We ran HSE06-D3(BJ)//r2SCAN+rVV10 with a ωB97M-V cluster correction on the etch step (*O)3Si(CF3) + HF(g) + H2O(g) → (*O)2SiF(CF3) + *OH + H2O(g) (HF breaking the Si-O back bond, with H2O as the proton's relay) on OH-terminated SiO2(101) (α-cristobalite, single silanols, 4.9 OH nm⁻²) (periodic slab with a lateral area of 1.63 nm²) (remark: r2SCAN+rVV10 missed its lab check on barriers; a better way to the gas may need less; a lower path may exist; the saddle may be that of another motion) and found that its overall activation barrier including desorption (largest uphill energy difference from any state to a later one) is 2.21 eV.

We ran transition-state theory on HSE06-D3(BJ)//r2SCAN+rVV10 on tetrakis(dimethylamido)hafnium adsorbed on a full inhibitor layer of (dimethylamino)trimethylsilane (bound by SiMe3(NMe2) + H* → SiC3H9* + C2H7N; 2.7 per nm²), less one molecule per cell, on OH-terminated amorphous Al2O3 (7.2 OH nm⁻²) (lateral cell area: 1.11 nm²) (remark: not checked against measurements; one patch of a glass that a learned potential made; the slab has a lower form; with estimated vibrations) and found that its activation energy of non-dissociative desorption at 250 °C (Arrhenius) is 1.03 eV, its log10 k_des (k_des in s⁻¹) for desorption of the intact molecule at 150 °C is 6.8, its log10 k_des (k_des in s⁻¹) for desorption of the intact molecule at 250 °C is 9.2 and its log10 k_des (k_des in s⁻¹) for desorption of the intact molecule at 350 °C is 10.8.

We ran LDA on AlN in the flat-layer P6_3/mmc-type hexagonal structure (planarity imposed), with Ca on 8.33% and Hf on 8.33% of cation sites (stress-free, Al40Ca4Hf4N48 SQS supercell, one configuration) (remark: not checked against measurements) and found that its cell length a is 3.364 angstrom and its lattice parameter c is 4.242 angstrom.

We ran HSE06 on r2SCAN+rVV10 geometries on an antiparallel bilayer of boron phosphide on MoS2 in AbA Ba stacking (sites lettered from the bottom, anions in capitals, strained to a common lattice) (remark: not checked against measurements) and found that its VBM energy at K with the top-side vacuum level set to zero is -5.434 eV, its VBM weight on layer 1 from the bottom is 1 %, its VBM weight on layer 2 from the bottom is 99 %, its K-point conduction-band minimum (CBM) measured from the upper-surface vacuum level is -4.198 eV, its CBM weight on layer 1 from the bottom is 100 % and its CBM weight on layer 2 from the bottom is 0.00 %.

We ran rev-vdW-DF2 on CH2CCH(ads) → CH2CC(ads) + H(ads) on the Cu(111) surface (remark: not checked against measurements) and found that its ΔE of reaction with adsorbates at infinite separation is 0.39 eV.

When Se-site Sn in free-standing InSe single layer is calculated with rev-vdW-DF2, the stable charge state at midgap Fermi level is 0.00 e.

We ran a mean-field microkinetic model on optB88-vdW//rev-vdW-DF2 (worse than guessing on published processes) on thermal atomic layer deposition of WSi2 from W(C6H6)2 followed by SiH3Cl on the Si-terminated (112) surface of tetragonal WSi2 (doses: 10 Pa for 2 s then 100 Pa for 10 s, with 5 s purges) (remark: this model missed its lab check; the model has no sink for the precursor's carbon, so any that stays limits growth; some by-products' volatility is assumed; saturation is unsure, as dense layers rebuild the surface; no growth of WSi2, with solid SiC favoured; that may be false, as this functional puts deposition too far uphill; the lack of growth may be false, as a ligand can't leave in the model) and found that its net Si GPC at 100 °C is 0.00 atoms/nm² and its net W GPC at 100 °C is 0.00 atoms/nm².

We ran r2SCAN-D4 on a saddle from the learned potential OrbMol-v2 on the gas-phase reaction SiCl(CH3)3 + Si(OCH3)(OSiH3)3 → Si(CH3)3(OSi(OSiH3)3) + CH3Cl (second reactant: a molecular model of a methoxy group; surface modeled: silica) (remark: not checked against measurements; DFT didn't confirm this saddle) and found that its transition-state energy without ZPE or thermal corrections vs. the free reactants (singlet route, step 1 of 2) is 118.5 kJ/mol.

We ran LAK on SrAl2 in Imma (r2SCAN structure, axes a < c < b) and found that its mean Fermi velocity vF is 6.53 ×10⁵ m/s.

When CCH2CH2CHCCH2CHC(ads) → CCH2CH2CCCH2CHC(ads) + H(ads) on the Ir(211) surface is calculated with harmonic transition-state theory on r2SCAN+rVV10//rev-vdW-DF2 (remark: the same calculation in rev-vdW-DF2 missed its lab check on barriers), the decadic logarithm of the forward rate coefficient in s⁻¹ at 200 °C is 4.4, the decadic logarithm of the forward rate coefficient in s⁻¹ at 300 °C is 5.9, the decadic logarithm of the forward rate coefficient in s⁻¹ at 400 °C is 7.0 and the log10 of the site-normalized backward rate constant in s⁻¹ at unit coverages, 300 °C is -2.0.

We ran scalar-relativistic MP2 on an isolated Fe⁰–Hf⁰ atom pair (lowest-energy spin-unrestricted solution found) (remark: unlike r2SCAN's) and found that its Nα − Nβ at R = 0.3 Å is 2.

When the nitrogen–hydrogen complex (N(O)–H(i)) in c-diindium trioxide (charge +1, spin 1/2, about C1 symmetry, nucleus: O with 4 In at 2.12 to 2.23 Å, 2.89 Å from the atom with the most spin) is calculated with PBEsol on HSE06 geometries (remark: this charge is never the stable one; the sign means little, as η is near 1), the eQV_zz/h at the ¹⁷O nucleus is -2.19 MHz.

We ran rev-vdW-DF2 on SiF3CH3* → CH3* + SiF3* on Si-terminated RhSi(011) (MnP type, lattice parameters b < a < c) (remark: not checked against measurements) and found that its ΔE of reaction with adsorbates at infinite separation is -0.80 eV.

When one HF molecule in amorphous C96H54 (a-C:H, [H] = 36 at.%) (solute at rest in its lowest-energy site in one amorphous cell, centred 2.6 Å from the nearest atom of the solute-free host, minimum solute–host separation r(H–C) = 1.90 Å) is calculated with r2SCAN+rVV10 (remark: the glass is a bond-switching model), the highest harmonic normal-mode frequency of the gas species with the glass network fixed is 3310 1/cm, the 2nd highest guest harmonic frequency in the frozen-host approximation is 700 1/cm, the harmonic wavenumber ν̃ of the 3rd highest guest mode in a rigid glass matrix is 610 1/cm, the 4th highest harmonic eigenfrequency of the guest with the glass immobilised is 170 1/cm, the 5th highest harmonic eigenfrequency of the guest with the glass immobilised is 70 1/cm and the 6th highest harmonic eigenfrequency of the guest with the glass immobilised is 50 1/cm.

We ran RPBE on r2SCAN geometries on aluminum at an interstitial site (Al(i)) in trigonal tungsten hemicarbide (W2C) in P-31m (remark: not checked against measurements) and found that its solution energy of Al relative to bulk Al is 4.67 eV.

When the gas-phase dissociation CNMe⁻ (in loosely held pieces) → CH2NC + H⁻ (parent molecule: methyl isocyanide) is calculated with ωB97M-V//ωB97X-D3(BJ) (remark: not checked against measurements; the ion is at best metastable; a dipole-bound anion wouldn't show in this basis), the dissociation energy (T = 0 K) is 3.04 eV.

We ran r2SCAN on potassium interstitial migration in monoclinic zirconium(IV) oxide (path: the lowest for long-range travel along one line, charge +1) (remark: not checked against measurements) and found that its E_mig is 2.08 eV.

We ran PBE0-D3(BJ) on gaseous Cu(nacnac)2 (nacnac: N,N'-dimethyl-2,4-pentanediiminato) and found that its central-atom-to-ligand Cu-N distance is 1.953 angstrom, its intrinsic atomic orbital charge on the central Cu is 1.20 e and its q_Bader(Cu), central atom is 1.07 e.

We ran scalar-relativistic PBE0 on an isolated pair of neutral K and Sb atoms (lowest electronic state found, head-on collision, by centre-of-mass energy) (remark: not checked against measurements) and found that its distance of closest approach r0 at E = 1 eV is 2.358 angstrom, its distance of closest approach r0 at E = 3 eV is 2.124 angstrom, its distance of closest approach r0 at E = 10 eV is 1.760 angstrom, its distance of closest approach r0 at E = 30 eV is 1.459 angstrom, its distance of closest approach r0 at E = 100 eV is 1.139 angstrom and its distance of closest approach r0 at E = 300 eV is 0.851 angstrom.

We ran RPBE//rev-vdW-DF2 on CCCHCCF adsorbed on Al-terminated θ-CuAl2(001) (remark: the same calculation in rev-vdW-DF2 missed its lab check) and found that its energy of formation from CH4(g), HF(g) and H2(g) is 9.06 eV.

We ran PBE0-D3(BJ)/SMD//B3LYP-D4 on the aqueous oxidation of the Si-Si bond of SiH(OSiH3)(SiH3)-SiH3 (a cluster model of silicon's native oxide) by peracetic acid (1 M etchant, +3 explicit H2O, multi-step oxidation) (remark: this method missed its lab check) and found that its overall free-energy barrier ΔG‡ (25 °C, largest climb from the reactants or any earlier minimum) is 78.2 kJ/mol and its decadic logarithm of the Eyring–Polanyi rate per bond in s⁻¹ at 25 °C with etchant at 1 mol dm⁻³ is -0.9.

When a surface Rh atom (bonded to 9 Rh, and to O of the adsorbate; 0.1 Å above the adsorbate-free surface's top heavy atom; one of 2 alike) beside intact adsorbed HCHO on bare (111)-oriented rhodium surface (at a coverage of 1.01/nm²) is calculated with r2SCAN+rVV10, the shortest Rh–Rh bond is 2.65 angstrom, the upper end of the Rh–Rh bond-length range is 2.74 angstrom and the distance from surface Rh to the bonded O atom of the adsorbate is 2.12 angstrom.

When the reaction OH* + EtOH → OEt* + H2O (EtOH = ethanol) on amorphous MoO3 with 4.1 OH/nm² (model of the native oxide on Mo) (10 Pa gas pressure, 1.46 nm² cell) is calculated with transition-state theory on ωB97M-V//r2SCAN+rVV10 (remark: r2SCAN+rVV10 missed its lab check on sticking probabilities; one patch of a glass that a learned potential made), the lg(r_net / s⁻¹) per site, competing pathways excluded, T = 150 °C is -0.7, the lg(r_net / s⁻¹) per site, competing pathways excluded, T = 250 °C is -0.6, the lg(r_net / s⁻¹) per site, competing pathways excluded, T = 350 °C is -0.6 and the lg(r_net / s⁻¹) per site, competing pathways excluded, T = 450 °C is -0.5.

When the germanium–vacancy complex (Ge(Ga)–V(O)) in β-gallium sesquioxide (charge-state-specific ground-state geometry) is calculated with r2SCAN (remark: not checked against measurements), the ΔV_rel (q = +1, EF = EV) is -3.1 Å^3, the V_rel (q = +1, EF = CBM) is 4.1 Å^3, the sensitivity of the defect formation energy to biaxial tensile strain in the (001) plane, charge state +1, electron chemical potential at the VBM is 80 meV/% and the strain derivative of the defect formation energy under uniaxial tension along [100], charge state +1, Fermi level at the VBM is -51 meV/%.

We ran r2SCAN+rVV10 on a free-standing (100) film of 12 cation layers cut from antipolar orthorhombic (Pbca) HfO2 (indexed on a 10.0 × 5.2 × 5.0 Å cell, bare) (remark: this method missed its lab check) and found that its expansion (+) or contraction (−) of the 1–2 cation layer spacing relative to bulk (numbering starts at the outermost layer, both faces averaged) is -2.3 %, its expansion (+) or contraction (−) of the 2–3 cation layer spacing relative to bulk (numbering starts at the outermost layer, both faces averaged) is 0.1 %, its expansion (+) or contraction (−) of the 3–4 cation layer spacing relative to bulk (numbering starts at the outermost layer, both faces averaged) is -0.2 %, its expansion (+) or contraction (−) of the 4–5 cation layer spacing relative to bulk (numbering starts at the outermost layer, both faces averaged) is 0.0 %, its expansion (+) or contraction (−) of the 5–6 cation layer spacing relative to bulk (numbering starts at the outermost layer, both faces averaged) is -0.1 % and its expansion (+) or contraction (−) of the 6–7 cation layer spacing relative to bulk (numbering starts at the outermost layer, both faces averaged) is 0.0 %.

We ran ωB97M-V//PBE0-D3(BJ) on the gas-phase reaction AlMe2Cl + HF → AlMe2F + HCl (remark: not checked against measurements; the saddle lies below the separated products; the reactants first form a complex; the barrier from the reactants' complex may be much higher) and found that its one-step activation enthalpy at 298 K relative to the separated reactants is -38.4 kJ/mol, its apparent Gibbs free energy barrier of the single step at 298 K and 1 bar, relative to infinitely separated reactants is 6 kJ/mol, its apparent Gibbs free energy barrier of the single step at 500 K and 1 bar, relative to infinitely separated reactants is 36 kJ/mol and its apparent Gibbs free energy barrier of the single step at 700 K and 1 bar, relative to infinitely separated reactants is 66 kJ/mol.

When the gas-phase reaction [ZnH(OMe)]2 → 2 ZnH(OMe) is calculated with r2SCAN-D4//PBE0-D3(BJ) (remark: not checked against measurements), the ΔH_298K of dissociation is 166.8 kJ/mol.

We ran r2SCAN on an O atom (neighbours Ga at 1.83 Å (which has 4 O), Zn at 2.05 Å (4 O), In at 2.10 Å (6 O), Ga at 2.25 Å (5 O)) in amorphous In-Ga-Zn oxide (In:Ga:Zn = 2:1:1) (defect-free, quenched sample 6) (remark: not checked against measurements; a learned potential made the glass) and found that its initial-state O 1s core-level binding energy shift relative to the O average in the defect-free film is -0.13 eV.

When CuI + Al(CH3)3 → Cu(CH3) + Al(CH3)2I (gas-phase ligand exchange) is calculated with collision-limit rate theory on ωB97M-V//ωB97X-D3(BJ) (remark: not checked against measurements; no saddle was found, and the real rate may be far lower; the pair may be trapped as a complex), the upper limit to log₁₀ k at 100 °C (high-pressure limit, k in cm³ molecule⁻¹ s⁻¹) is -13.4, the upper limit to log₁₀ k at 200 °C (high-pressure limit, k in cm³ molecule⁻¹ s⁻¹) is -12.4, the upper limit to log₁₀ k at 300 °C (high-pressure limit, k in cm³ molecule⁻¹ s⁻¹) is -11.8 and the upper limit to log₁₀ k at 400 °C (high-pressure limit, k in cm³ molecule⁻¹ s⁻¹) is -11.4.

When thermal ALD of Ru on Ru(10-15) from Ru(C6H6)(chd), then NH3 (doses: 10 Pa for 2 s then 100 Pa for 10 s, with 5 s purges, chd: 1,3-cyclohexadiene) is calculated with a mean-field microkinetic model on rev-vdW-DF2 (worse than guessing on published processes) (remark: this model missed its lab check; every site acts as a step edge in the model; the precursor already loosens a ligand as it lands; the model has no sink for the precursor's carbon, so any that stays limits growth; no growth of Ru, with solid C favoured; that may be false, as this functional puts deposition too far uphill), the net Ru GPC at 100 °C is 0.00 atoms/nm², the net Ru GPC at 200 °C is 0.00 atoms/nm², the net Ru GPC at 300 °C is 0.00 atoms/nm² and the net Ru GPC at 400 °C is 0.0083 atoms/nm².

When interstitial H near the interface of orthorhombic Hf0.5Zr0.5O2(100) on amorphous SiO2 (2.8 Å into the amorphous SiO2 from interface 2, bonded to 1 O at charge +1, bonded to 1 Si + 1 Zr at charge -1) is calculated with HSE06 (remark: one site in one model; its depth differs with its charge; this method missed its lab check), the effective correlation energy U_eff at charge state 0 is -2.74 eV.

When the reaction [C2F3O2]* + MoO2Cl2 → Cl* + [C2F3O2]MoO2Cl at a full inhibitor layer of CF3COOH (bound by CF3COOH + NH2* → C2O2F3* + NH3; 3.4 per nm²) on a-Si3N4 with 4.3 NH2/nm² and 4.3 NH/nm² (lateral cell area: 1.16 nm²) is calculated with rev-vdW-DF2//r2SCAN+rVV10 (remark: not checked against measurements; its edge-sharing tetrahedra may be unusually reactive; one patch of a glass that a learned potential made; the slab has a lower form), the ETS − E(separated reactants) is 1.45 eV, the energy barrier with respect to the adsorbed state is 1.99 eV, the reaction energy from the separated reactants to the adsorbed products is 0.36 eV and the reaction energy from the separated reactants to the separated products is 0.65 eV.